Li₂Pt [P6/mmm] was studied in r²SCAN (remark: not checked against measurements; the lattice has imaginary phonons at 295 K in one or more functionals), where its Fermi surface area summed over both spins equals 23.0 Å⁻², its mean Fermi velocity equals 9.67 ×10⁵ m/s and its density of states at the Fermi level equals 0.218 states/(eV atom). LiPd [P6̄m2] was studied in PBEsol (remark: not checked against measurements), where its Fermi surface area summed over both spins equals 29.7 Å⁻², its mean Fermi velocity equals 8.46 ×10⁵ m/s and its density of states at the Fermi level equals 0.356 states/(eV atom). Within PBEsol, PtPb [P6₃/mmc] (remark: not checked against measurements) is found to have a Fermi surface area summed over both spins of 30.6 Å⁻², a mean Fermi velocity of 9.27 ×10⁵ m/s and a density of states at the Fermi level of 0.513 states/(eV atom). Al₂NiSc [Cmcm] was studied in r²SCAN with spin–orbit coupling (remark: not checked against measurements), where its Fermi surface area summed over both spins equals 19.2 Å⁻², its mean Fermi velocity equals 5.37 ×10⁵ m/s and its density of states at the Fermi level equals 0.401 states/(eV atom).